Computed values

Formula  Symmetry  Functional  Result
CaGdCuS₃  Cmcm, no. 63  r2SCAN meta-GGA  electron occupation of the 5d subshell per gadolinium atom 2.0; electron occupation of the 4f subshell per gadolinium atom 7.1; normalized first moment of the occupied Gd 4f projected density of states about the VBM -4.61 eV; electron occupation of the 3d subshell per copper atom 9.7; normalized first moment of the occupied Cu 3d projected density of states about the VBM -1.93 eV; electron occupation of the 3p subshell per sulfur atom 5.0
Ca₂AuSn₂  C2/m, no. 12  r2SCAN meta-GGA  electron occupation of the 5d subshell per gold atom 9.7; occupied Au 5d band centre relative to E_F -4.93 eV; electron occupation of the 5s subshell per tin atom 1.6; occupied Sn 5s band centre relative to E_F -7.38 eV; electron occupation of the 5p subshell per tin atom 3.6; occupied Sn 5p band centre relative to E_F -2.29 eV
La₃Ir₂Ga₂  Pbcm, no. 57  r2SCAN meta-GGA  electron occupation of the 5d subshell per lanthanum atom 2.1; occupied La 5d band centre relative to E_F -2.31 eV; electron occupation of the 4f subshell per lanthanum atom 0.2; occupied La 4f band centre relative to E_F -1.75 eV; electron occupation of the 5d subshell per iridium atom 8.0; occupied Ir 5d band centre relative to E_F -2.58 eV
GdYPBr₂  P3m1, no. 156  r2SCAN+rVV10  electron occupation of the 5d subshell per gadolinium atom 2.0; electron occupation of the 4f subshell per gadolinium atom 7.1; occupied Gd 4f band centre relative to E_F -5.92 eV; electron occupation of the 4d subshell per yttrium atom 1.9; occupied Y 4d band centre relative to E_F -3.65 eV; electron occupation of the 3p subshell per phosphorus atom 3.9
InCrWO₆  P-31c, no. 163  r2SCAN+U  electron occupation of the 5d subshell per tungsten atom 2.9; normalized first moment of the occupied W 5d projected density of states about the VBM -5.19 eV; electron occupation of the 2p subshell per oxygen atom 4.9; normalized first moment of the occupied O 2p projected density of states about the VBM -3.39 eV
CsBaCrO₄  P2₁/m, no. 11  r2SCAN+U  electron occupation of the 2p subshell per oxygen atom 4.9; normalized first moment of the occupied O 2p projected density of states about the VBM -3.93 eV
YPd₂Ag  P4/mmm, no. 123  r2SCAN meta-GGA  electron occupation of the 4d subshell per yttrium atom 2.0; occupied Y 4d band centre relative to E_F -3.85 eV; electron occupation of the 4d subshell per palladium atom 9.3; occupied Pd 4d band centre relative to E_F -3.83 eV; electron occupation of the 4d subshell per silver atom 9.7; occupied Ag 4d band centre relative to E_F -5.93 eV
C₂₀H₁₃BrO₂S  P-1, no. 2  r2SCAN+rVV10  electron occupation of the 2p subshell per carbon atom 2.8; normalized first moment of the occupied C 2p projected density of states about the VBM -5.04 eV; electron occupation of the 1s subshell per hydrogen atom 0.7; normalized first moment of the occupied H 1s projected density of states about the VBM -6.12 eV; electron occupation of the 2p subshell per oxygen atom 4.4; normalized first moment of the occupied O 2p projected density of states about the VBM -4.36 eV
Sr2In2Bi3  C2/m  r2SCAN+rVV10  electron occupation of the 5s subshell per indium atom 1.4; occupied In 5s band centre relative to E_F -5.25 eV; electron occupation of the 5p subshell per indium atom 1.8; electron occupation of the 6s subshell per bismuth atom 1.7; occupied Bi 6s band centre relative to E_F -10.98 eV; electron occupation of the 6p subshell per bismuth atom 3.9
Y₃AgGa  Cmcm, no. 63  r2SCAN meta-GGA  electron occupation of the 4p subshell per gallium atom 2.7; occupied Ga 4p band centre relative to E_F -1.74 eV
BaMoO₃  Cm, no. 8  r2SCAN+U  electron occupation of the 5p subshell per barium atom 5.9; normalized first moment of the occupied Ba 5p projected density of states about the VBM -12.71 eV; electron occupation of the 4d subshell per molybdenum atom 3.8; normalized first moment of the occupied Mo 4d projected density of states about the VBM -4.41 eV; electron occupation of the 2p subshell per oxygen atom 5.0; normalized first moment of the occupied O 2p projected density of states about the VBM -4.07 eV
La6Mg5Bi  Cmmm  r2SCAN meta-GGA  electron occupation of the 5d subshell per lanthanum atom 2.6; occupied La 5d band centre relative to E_F -1.20 eV; electron occupation of the 4f subshell per lanthanum atom 0.1; occupied La 4f band centre relative to E_F -0.77 eV; electron occupation of the 6s subshell per bismuth atom 1.6; occupied Bi 6s band centre relative to E_F -10.92 eV
germanium(IV) oxide  Ima2, no. 46  r2SCAN meta-GGA  electron occupation of the 4s subshell per germanium atom 0.5; normalized first moment of the occupied Ge 4s projected density of states about the VBM -7.20 eV; electron occupation of the 4p subshell per germanium atom 0.9; normalized first moment of the occupied Ge 4p projected density of states about the VBM -3.70 eV; electron occupation of the 2p subshell per oxygen atom 5.0; normalized first moment of the occupied O 2p projected density of states about the VBM -1.87 eV
Pb₂CdO₂Cl₂  C2/m, no. 12  r2SCAN+rVV10  electron occupation of the 6s subshell per lead atom 1.8; normalized first moment of the occupied Pb 6s projected density of states about the VBM -5.80 eV; electron occupation of the 6p subshell per lead atom 1.0; normalized first moment of the occupied Pb 6p projected density of states about the VBM -2.61 eV; electron occupation of the 4d subshell per cadmium atom 9.9; normalized first moment of the occupied Cd 4d projected density of states about the VBM -7.14 eV
BaIn₂Sb₄  Pnma, no. 62  r2SCAN+rVV10  electron occupation of the 5p subshell per barium atom 6.0; normalized first moment of the occupied Ba 5p projected density of states about the VBM -14.12 eV; electron occupation of the 5s subshell per indium atom 1.2; normalized first moment of the occupied In 5s projected density of states about the VBM -5.86 eV; electron occupation of the 5p subshell per indium atom 1.8; electron occupation of the 5s subshell per antimony atom 1.7
Y₆Zn₅Al  Cmmm, no. 65  r2SCAN meta-GGA  electron occupation of the 4d subshell per yttrium atom 2.4; occupied Y 4d band centre relative to E_F -1.75 eV; electron occupation of the 3d subshell per zinc atom 9.9; occupied Zn 3d band centre relative to E_F -7.19 eV; electron occupation of the 3p subshell per aluminum atom 2.7; occupied Al 3p band centre relative to E_F -1.80 eV
BaCa₂V₂O₈  R-3, no. 148  r2SCAN meta-GGA  electron occupation of the 5p subshell per barium atom 5.9; normalized first moment of the occupied Ba 5p projected density of states about the VBM -9.67 eV; electron occupation of the 3d subshell per vanadium atom 3.0; normalized first moment of the occupied V 3d projected density of states about the VBM -2.74 eV; electron occupation of the 2p subshell per oxygen atom 5.0; normalized first moment of the occupied O 2p projected density of states about the VBM -1.68 eV
Ba₂Pd₆Bi  C2/m, no. 12  r2SCAN meta-GGA  electron occupation of the 6p subshell per bismuth atom 3.5; occupied Bi 6p band centre relative to E_F -3.36 eV
Cu2SnP  Pmmn  r2SCAN meta-GGA  electron occupation of the 3p subshell per phosphorus atom 3.9; occupied P 3p band centre relative to E_F -3.92 eV
Li₃CeBi₂S₆  C2/m, no. 12  r2SCAN meta-GGA  electron occupation of the 5d subshell per cerium atom 1.8; electron occupation of the 4f subshell per cerium atom 1.2; normalized first moment of the occupied Ce 4f projected density of states about the VBM -0.28 eV; electron occupation of the 6s subshell per bismuth atom 2.0; normalized first moment of the occupied Bi 6s projected density of states about the VBM -10.97 eV; electron occupation of the 6p subshell per bismuth atom 2.1
RbScIn2Br6  R-3  r2SCAN+rVV10  electron occupation of the 4p subshell per rubidium atom 6.0; normalized first moment of the occupied Rb 4p projected density of states about the VBM -9.95 eV; electron occupation of the 3d subshell per scandium atom 1.5; electron occupation of the 5s subshell per indium atom 1.9; normalized first moment of the occupied In 5s projected density of states about the VBM -2.09 eV; electron occupation of the 5p subshell per indium atom 0.8
TlSr2PuBr8  P2/m  r2SCAN+U  electron occupation of the 6s subshell per thallium atom 2.0; normalized first moment of the occupied Tl 6s projected density of states about the VBM -3.36 eV; electron occupation of the 6p subshell per thallium atom 0.8; electron occupation of the 6d subshell per plutonium atom 1.8; electron occupation of the 5f subshell per plutonium atom 5.2; normalized first moment of the occupied Pu 5f projected density of states about the VBM -0.79 eV
ThNb₃O₉  P2₁/m, no. 11  r2SCAN meta-GGA  electron occupation of the 2p subshell per oxygen atom 4.8; occupied O 2p band centre relative to E_F -5.51 eV
CaSn₂S₄  Pnma, no. 62  r2SCAN+rVV10  electron occupation of the 5s subshell per tin atom 1.5; normalized first moment of the occupied Sn 5s projected density of states about the VBM -6.46 eV; electron occupation of the 5p subshell per tin atom 1.8; electron occupation of the 3p subshell per sulfur atom 4.8; normalized first moment of the occupied S 3p projected density of states about the VBM -2.75 eV
Lu3Ni2Ge3  Cmcm  r2SCAN meta-GGA  electron occupation of the 5d subshell per lutetium atom 2.2; occupied Lu 5d band centre relative to E_F -2.98 eV; electron occupation of the 4f subshell per lutetium atom 14; occupied Lu 4f band centre relative to E_F -4.95 eV; electron occupation of the 3d subshell per nickel atom 8.8; occupied Ni 3d band centre relative to E_F -2.15 eV
Ti5Pd5Pt2  C2/m  r2SCAN meta-GGA  electron occupation of the 3d subshell per titanium atom 2.8; occupied Ti 3d band centre relative to E_F -2.00 eV; electron occupation of the 4d subshell per palladium atom 9.2; occupied Pd 4d band centre relative to E_F -3.71 eV; electron occupation of the 5d subshell per platinum atom 8.9; occupied Pt 5d band centre relative to E_F -3.79 eV
HfRhGe  P-62m, no. 189  r2SCAN meta-GGA  electron occupation of the 5d subshell per hafnium atom 3.0; occupied Hf 5d band centre relative to E_F -2.94 eV; electron occupation of the 4d subshell per rhodium atom 8.3; occupied Rh 4d band centre relative to E_F -3.14 eV; electron occupation of the 4s subshell per germanium atom 1.3; occupied Ge 4s band centre relative to E_F -9.89 eV
GeNb₂O₆  Cc, no. 9  r2SCAN meta-GGA  electron occupation of the 4s subshell per germanium atom 1.6; normalized first moment of the occupied Ge 4s projected density of states about the VBM -4.22 eV; electron occupation of the 4p subshell per germanium atom 1.2; normalized first moment of the occupied Ge 4p projected density of states about the VBM -3.17 eV; electron occupation of the 4d subshell per niobium atom 2.5; normalized first moment of the occupied Nb 4d projected density of states about the VBM -4.77 eV
YbSiO₂(OH)₂  P2₁/c, no. 14  r2SCAN+rVV10  electron occupation of the 3p subshell per silicon atom 0.7; normalized first moment of the occupied Si 3p projected density of states about the VBM -8.74 eV; electron occupation of the 2p subshell per oxygen atom 4.4; normalized first moment of the occupied O 2p projected density of states about the VBM -7.45 eV
Sr₂ZnIn₂  Amm2, no. 38  r2SCAN meta-GGA  electron occupation of the 3d subshell per zinc atom 10; occupied Zn 3d band centre relative to E_F -7.53 eV; electron occupation of the 5s subshell per indium atom 1.5; occupied In 5s band centre relative to E_F -5.38 eV; electron occupation of the 5p subshell per indium atom 2.9; occupied In 5p band centre relative to E_F -1.66 eV
Fe₂Rh₉Ir  P4/mmm, no. 123  r2SCAN meta-GGA  electron occupation of the 3d subshell per iron atom 6.4; occupied Fe 3d band centre relative to E_F -3.72 eV; electron occupation of the 4d subshell per rhodium atom 8.2; occupied Rh 4d band centre relative to E_F -3.02 eV; electron occupation of the 5d subshell per iridium atom 7.8; occupied Ir 5d band centre relative to E_F -3.72 eV
In₅SnBi  P4/mmm, no. 123  r2SCAN meta-GGA  electron occupation of the 5p subshell per tin atom 2.3; occupied Sn 5p band centre relative to E_F -3.06 eV; electron occupation of the 6s subshell per bismuth atom 1.7; occupied Bi 6s band centre relative to E_F -10.66 eV; electron occupation of the 6p subshell per bismuth atom 3.1; occupied Bi 6p band centre relative to E_F -2.62 eV